DFT results

* barium iridium silicide BaIrSi (P2_13, No. 198): r²SCAN magnetic moment 0.00 μ_B/atom
* yttrium monocarbide (C2/m, No. 12): rev-vdW-DF2 magnetic moment 0.00 μ_B/atom
* tantalum aluminum carbide Ta3AlC (Cmcm, No. 63): revTPSS magnetic moment 0.00 μ_B/atom
* Ba2InBi3 (Pnma): r²SCAN magnetic moment 0.00 μ_B/atom
* trigonal hafnium molybdate (P-31c, No. 163): r2SCAN+rVV10 magnetic moment 0.00 μ_B/atom
* ReSn7Ag16Te8S16 (Fmm2, No. 42): r2SCAN+rVV10 magnetic moment 0.00 μ_B/atom
* Ta4BeAl intermetallic (P4/mcc, No. 124): r²SCAN magnetic moment 0.00 μ_B/atom
* B1 yttrium nitride: r2SCAN+rVV10 magnetic moment 0.00 μ_B/atom